{"compound": "AgCd₂AlTe₄", "space_group": "No. 121", "method": "r2SCAN+rVV10", "B/G ratio": 3.05, "longitudinal wave velocity [km/s]": 3.44, "vt [km/s]": 1.64, "average elastic wave velocity vm [km/s]": 1.85, "θ_Debye [K]": 172, "κ_min [W/m-K]": 0.37}
{"compound": "La3Rh2CuIn3", "space_group": "P-62m", "method": "r2SCAN", "remark": "metallic, and in good metals electrons carry most of the heat", "B/G ratio": 2.94, "longitudinal wave velocity [km/s]": 3.80, "vt [km/s]": 1.84, "average elastic wave velocity vm [km/s]": 2.07, "θ_Debye [K]": 216, "κ_min [W/m-K]": 0.51}